First-principles data

Within r²SCAN+rVV10, Tl$_3$U$_2$PuSe$_6$ [No. 12] is found to have a theoretical E$_g$ (direct) of 0.14 eV and a theoretical SOC-corrected band gap of 0.07 eV.